DFT results

At the LAK level, Lu5Si3 in No. 193 (DFT-r2SCAN optimised crystal structure) shows an areal ballistic conductance for transport normal to the (0001) plane of 0.227 ×10¹⁵ S/m², an areal ballistic conductance for transport normal to the (10-10) plane of 0.195 ×10¹⁵ S/m², an areal ballistic conductance for transport normal to the (11-20) plane of 0.196 ×10¹⁵ S/m² and an areal ballistic conductance for transport normal to the (10-11) plane of 0.220 ×10¹⁵ S/m².
According to GGA-PBEsol, Hf3Ni2Si3 in No. 63 (relaxed using the r2SCAN functional, a the shortest axis and c the longest) has an areal ballistic conductance for transport normal to the (111) plane of 0.343 ×10¹⁵ S/m².
According to r2SCAN+SOC, ScNiGa2 in No. 63 (r²SCAN geometry, a < c < b setting) has an areal ballistic conductance for transport normal to the (111) plane of 0.537 ×10¹⁵ S/m².
According to LAK, LaRhSn in P-62m (r2SCAN structure) has an areal ballistic conductance for transport normal to the (0001) plane of 0.409 ×10¹⁵ S/m², an areal ballistic conductance for transport normal to the (10-10) plane of 0.348 ×10¹⁵ S/m², an areal ballistic conductance for transport normal to the (11-20) plane of 0.350 ×10¹⁵ S/m² and an areal ballistic conductance for transport normal to the (10-11) plane of 0.382 ×10¹⁵ S/m².
At the HSE level, Os in No. 194 (remark: not checked against measurements) shows an areal ballistic conductance for transport normal to the (0001) plane of 1.41 ×10¹⁵ S/m², an areal ballistic conductance for transport normal to the (10-10) plane of 1.08 ×10¹⁵ S/m², an areal ballistic conductance for transport normal to the (11-20) plane of 1.13 ×10¹⁵ S/m², an areal ballistic conductance for transport normal to the (10-11) plane of 1.30 ×10¹⁵ S/m² and an average Sharvin conductance per unit area over all plane orientations of 1.31 ×10¹⁵ S/m².
According to LAK, CrB-type HfAl in Cmcm (r2SCAN structure, axes a < c < b) has an areal ballistic conductance for transport normal to the (111) plane of 0.733 ×10¹⁵ S/m².
At the r2SCAN+SOC level, NiRhP in P-62m (r2SCAN structure) shows an areal ballistic conductance for transport normal to the (0001) plane of 0.404 ×10¹⁵ S/m², an areal ballistic conductance for transport normal to the (10-10) plane of 0.406 ×10¹⁵ S/m², an areal ballistic conductance for transport normal to the (11-20) plane of 0.408 ×10¹⁵ S/m² and an areal ballistic conductance for transport normal to the (10-11) plane of 0.406 ×10¹⁵ S/m².
According to HSE, BaIn2 in No. 74 (relaxed using the r2SCAN functional, a the shortest axis and c the longest) has an areal ballistic conductance for transport normal to the (111) plane of 0.124 ×10¹⁵ S/m².
According to r²SCAN, TiCu3 in Pmmn (r2SCAN structure, axes a < c < b) has an areal ballistic conductance for transport normal to the (001) plane of 0.480 ×10¹⁵ S/m², an areal ballistic conductance for transport normal to the (100) plane of 0.543 ×10¹⁵ S/m², an areal ballistic conductance for transport normal to the (010) plane of 0.853 ×10¹⁵ S/m², an areal ballistic conductance for transport normal to the (110) plane of 0.655 ×10¹⁵ S/m², an areal ballistic conductance for transport normal to the (101) plane of 0.538 ×10¹⁵ S/m² and an areal ballistic conductance for transport normal to the (011) plane of 0.670 ×10¹⁵ S/m².
At the RPBE level, Ca in Im-3m (remark: not checked against measurements; the lattice has imaginary phonons at 295 K in one or more functionals) shows an areal ballistic conductance for transport normal to the (001) plane of 0.642 ×10¹⁵ S/m², an areal ballistic conductance for transport normal to the (110) plane of 0.626 ×10¹⁵ S/m², an areal ballistic conductance for transport normal to the (111) plane of 0.599 ×10¹⁵ S/m² and an average Sharvin conductance per unit area over all plane orientations of 0.627 ×10¹⁵ S/m².
At the HSE level, SrCd2Ga2 in I4/mmm (r2SCAN structure) shows an areal ballistic conductance for transport normal to the (001) plane of 0.594 ×10¹⁵ S/m², an areal ballistic conductance for transport normal to the (100) plane of 0.453 ×10¹⁵ S/m², an areal ballistic conductance for transport normal to the (110) plane of 0.458 ×10¹⁵ S/m², an areal ballistic conductance for transport normal to the (101) plane of 0.484 ×10¹⁵ S/m² and an areal ballistic conductance for transport normal to the (111) plane of 0.470 ×10¹⁵ S/m².
According to HSE, Ni2NbAl in No. 225 (remark: not checked against measurements; the lattice has imaginary phonons at 295 K in one or more functionals) has an areal ballistic conductance for transport normal to the (001) plane of 0.515 ×10¹⁵ S/m², an areal ballistic conductance for transport normal to the (110) plane of 0.546 ×10¹⁵ S/m², an areal ballistic conductance for transport normal to the (111) plane of 0.569 ×10¹⁵ S/m² and an average Sharvin conductance per unit area over all plane orientations of 0.547 ×10¹⁵ S/m².
According to r²SCAN, YWC2 in No. 62 (r2SCAN-optimized geometry with lattice parameters b < a < c) has an areal ballistic conductance for transport normal to the (001) plane of 0.361 ×10¹⁵ S/m², an areal ballistic conductance for transport normal to the (100) plane of 0.252 ×10¹⁵ S/m², an areal ballistic conductance for transport normal to the (010) plane of 0.405 ×10¹⁵ S/m², an areal ballistic conductance for transport normal to the (110) plane of 0.376 ×10¹⁵ S/m², an areal ballistic conductance for transport normal to the (101) plane of 0.294 ×10¹⁵ S/m² and an areal ballistic conductance for transport normal to the (011) plane of 0.398 ×10¹⁵ S/m².
At the HSE level, khatyrkite (CuAl2) (remark: not checked against measurements) shows an areal ballistic conductance for transport normal to the (001) plane of 1.12 ×10¹⁵ S/m², an areal ballistic conductance for transport normal to the (100) plane of 0.948 ×10¹⁵ S/m², an areal ballistic conductance for transport normal to the (110) plane of 0.903 ×10¹⁵ S/m², an areal ballistic conductance for transport normal to the (101) plane of 0.992 ×10¹⁵ S/m², an areal ballistic conductance for transport normal to the (111) plane of 0.985 ×10¹⁵ S/m² and an average Sharvin conductance per unit area over all plane orientations of 0.974 ×10¹⁵ S/m².
At the GGA-PBEsol level, Zr5Sn3N in No. 193 (DFT-r2SCAN optimised crystal structure) shows an areal ballistic conductance for transport normal to the (0001) plane of 0.359 ×10¹⁵ S/m², an areal ballistic conductance for transport normal to the (10-10) plane of 0.247 ×10¹⁵ S/m², an areal ballistic conductance for transport normal to the (11-20) plane of 0.251 ×10¹⁵ S/m² and an areal ballistic conductance for transport normal to the (10-11) plane of 0.335 ×10¹⁵ S/m².
At the HSE level, BaRu2P2 in No. 139 (DFT-r2SCAN optimised crystal structure) shows an areal ballistic conductance for transport normal to the (001) plane of 0.219 ×10¹⁵ S/m², an areal ballistic conductance for transport normal to the (100) plane of 0.285 ×10¹⁵ S/m², an areal ballistic conductance for transport normal to the (110) plane of 0.278 ×10¹⁵ S/m², an areal ballistic conductance for transport normal to the (101) plane of 0.287 ×10¹⁵ S/m² and an areal ballistic conductance for transport normal to the (111) plane of 0.279 ×10¹⁵ S/m².
At the r2SCAN+SOC level, ZrOsSi in No. 62 (r2SCAN-optimized geometry with lattice parameters b < a < c) (remark: it has a gap, or nearly one, in some functional, so may be no metal) shows an areal ballistic conductance for transport normal to the (001) plane of 0.0505 ×10¹⁵ S/m², an areal ballistic conductance for transport normal to the (100) plane of 0.0453 ×10¹⁵ S/m², an areal ballistic conductance for transport normal to the (010) plane of 0.0432 ×10¹⁵ S/m², an areal ballistic conductance for transport normal to the (110) plane of 0.0452 ×10¹⁵ S/m², an areal ballistic conductance for transport normal to the (101) plane of 0.0530 ×10¹⁵ S/m² and an areal ballistic conductance for transport normal to the (011) plane of 0.0496 ×10¹⁵ S/m².
At the LAK level, rock-salt ZrC (DFT-r2SCAN optimised crystal structure) shows an areal ballistic conductance for transport normal to the (001) plane of 0.218 ×10¹⁵ S/m², an areal ballistic conductance for transport normal to the (110) plane of 0.230 ×10¹⁵ S/m² and an areal ballistic conductance for transport normal to the (111) plane of 0.241 ×10¹⁵ S/m².
At the GGA-PBEsol level, TiB in No. 62 (remark: not checked against measurements) shows an areal ballistic conductance for transport normal to the (111) plane of 0.864 ×10¹⁵ S/m² and an average Sharvin conductance per unit area over all plane orientations of 0.727 ×10¹⁵ S/m².
At the LAK level, ZrSb2 in No. 58 (r2SCAN-relaxed structure, c < a < b) shows an areal ballistic conductance for transport normal to the (001) plane of 0.0929 ×10¹⁵ S/m², an areal ballistic conductance for transport normal to the (100) plane of 0.0706 ×10¹⁵ S/m², an areal ballistic conductance for transport normal to the (010) plane of 0.124 ×10¹⁵ S/m², an areal ballistic conductance for transport normal to the (110) plane of 0.0889 ×10¹⁵ S/m², an areal ballistic conductance for transport normal to the (101) plane of 0.0930 ×10¹⁵ S/m² and an areal ballistic conductance for transport normal to the (011) plane of 0.0957 ×10¹⁵ S/m².
According to HSE, Cu3AsS4 in No. 215 (DFT-r2SCAN optimised crystal structure) has an areal ballistic conductance for transport normal to the (001) plane of 0.0675 ×10¹⁵ S/m², an areal ballistic conductance for transport normal to the (110) plane of 0.0695 ×10¹⁵ S/m² and an areal ballistic conductance for transport normal to the (111) plane of 0.0683 ×10¹⁵ S/m².
According to r²SCAN, YB12 in No. 225 (DFT-r2SCAN optimised crystal structure) has an areal ballistic conductance for transport normal to the (001) plane of 0.358 ×10¹⁵ S/m², an areal ballistic conductance for transport normal to the (110) plane of 0.408 ×10¹⁵ S/m² and an areal ballistic conductance for transport normal to the (111) plane of 0.417 ×10¹⁵ S/m².
At the GGA-PBEsol level, LuPb3 in Pm-3m (r2SCAN structure) shows an areal ballistic conductance for transport normal to the (001) plane of 0.758 ×10¹⁵ S/m², an areal ballistic conductance for transport normal to the (110) plane of 0.740 ×10¹⁵ S/m² and an areal ballistic conductance for transport normal to the (111) plane of 0.733 ×10¹⁵ S/m².
At the GGA-PBEsol level, La2PI2 in P-3m1 (r2SCAN structure) (remark: without dispersion, so weakly bound layers or chains may lie too far apart) shows an areal ballistic conductance for transport normal to the (0001) plane of 0.0296 ×10¹⁵ S/m², an areal ballistic conductance for transport normal to the (10-10) plane of 0.249 ×10¹⁵ S/m², an areal ballistic conductance for transport normal to the (11-20) plane of 0.252 ×10¹⁵ S/m² and an areal ballistic conductance for transport normal to the (10-11) plane of 0.236 ×10¹⁵ S/m².